Simulation summary

| Crystal | Space group | Functional | Mean density of states in a window of roughly ±0.2 eV centred on EF [states/eV per atom] | Mean Fermi velocity ⟨vF⟩ [10⁵ m/s] |
|---|---|---|---|---|
| Pt-Cu-Zn compound Pt2CuZn | R-3m, No. 166 | HSE06 | 0.376 | 8.792 |